Calculated properties

Q: What does GGA-PBEsol give for In substituting for Si in willemite-II Si3N4 (I-43d) (1 in 12)?
A: The net spin moment of the cell is 0.994 μB and the largest spin moment on one atom is 0.075 μB.

Q: What does DFT-LDA give for a neutral Cr vacancy defect (Vac_Cr) in CrSBr (Pmmn) (supercell of 36 atoms)?
A: The net spin moment of the cell is 30 μB and the largest spin moment on one atom is 3.010 μB.

Task: estimate the GGA-PBEsol result for a neutral Si vacancy (next to 1 Si and 3 Sn) in SnSi3 (P3m1) (36-atom cell) (remark: doubtful).
Answer: net spin moment of the cell 0.236 μB and largest spin moment on one atom 0.022 μB

Q: What does r²SCAN give for a neutral O vacancy defect (Va_O) (site 1 of 8) in Hf2TiVO8 (Pm) (supercell of 24 atoms)?
A: The net spin moment of the cell is 2 μB and the largest spin moment on one atom is 0.751 μB.

Q: What does r2SCAN+D3(BJ)-ATM give for a neutral Al vacancy defect (Vac_Al) (site 2 of 3) in ScAl3O6 (R3) (supercell of 40 atoms)?
A: The net spin moment of the cell is 3 μB and the largest spin moment on one atom is 0.517 μB.

Q: What does revPBE give for a neutral Fe vacancy defect (Vac_Fe) in FeGa3 (P42/mnm) (supercell of 32 atoms) (remark: doubtful: the moment doesn't fit the electron count, so bands are partly filled on this k-mesh)?
A: The net spin moment of the cell is 1.474 μB and the largest spin moment on one atom is 0.803 μB.

Task: estimate the DFT-LDA result for a neutral Mo vacancy defect (Vac_Mo) (next to 6 Se) in WMo3S4Se4 (P3m1) (supercell of 36 atoms).
Answer: net spin moment of the cell 0.001 μB and largest spin moment on one atom 0.000 μB

Q: What does MS2 give for a Br-on-O substitution (Br_O) (2-fold site) in glaserite-type K3NaCr2O8 (dopant: Br, 12.5%)?
A: The net spin moment of the cell is 1 μB and the largest spin moment on one atom is 0.825 μB.

Q: What does r2SCAN+rVV10 give for a Fe-on-Ge substitution (Fe_Ge) in SnGeSi2O8 (C2) (site fraction 1/4)?
A: The net spin moment of the cell is 4 μB and the largest spin moment on one atom is 2.951 μB.

Task: estimate the GGA-PBEsol result for a neutral Nb vacancy defect (Vac_Nb) in schiavinatoite (BNbO4) (supercell of 36 atoms).
Answer: net spin moment of the cell 5 μB and largest spin moment on one atom 0.441 μB

Task: estimate the r²SCAN result for a P-on-O substitution (P_O) in Sr2TiGeO6 (Fm-3m) (site fraction 1/24).
Answer: net spin moment of the cell 1 μB and largest spin moment on one atom 0.278 μB

Task: estimate the GGA-PBE result for a Sb-on-Hf substitution (Sb_Hf) in HfTiS4 (P-3m1) (dopant: Sb, 25%) (remark: doubtful: the moment doesn't fit the electron count, so bands are partly filled on this k-mesh).
Answer: net spin moment of the cell 0.526 μB and largest spin moment on one atom 0.076 μB

Task: estimate the GGA-PBEsol result for a Bi-on-Mg substitution (Bi_Mg) in cubic perovskite KMgF3 (Pm-3m) (site fraction 1/7).
Answer: net spin moment of the cell 0.998 μB and largest spin moment on one atom 0.488 μB

Task: estimate the GGA-PBE result for a F-on-O substitution (F_O) in NaCuO2 (C2/m) (dopant: F, 16.7%) (remark: doubtful: the moment doesn't fit the electron count, so bands are partly filled on this k-mesh).
Answer: net spin moment of the cell 0.695 μB and largest spin moment on one atom 0.191 μB

Q: What does GGA-PBE give for neutral interstitial F (F_i) in Ge2SbAlTe5 (P3m1) (supercell of 36 atoms) (remark: doubtful: the moment doesn't fit the electron count, so bands are partly filled on this k-mesh)?
A: The net spin moment of the cell is 0.680 μB and the largest spin moment on one atom is 0.039 μB.

Q: What does AM05 give for Si substituting for P in BaSnP2O8 (C2/m) (25% Si)?
A: The net spin moment of the cell is 0.981 μB and the largest spin moment on one atom is 0.422 μB.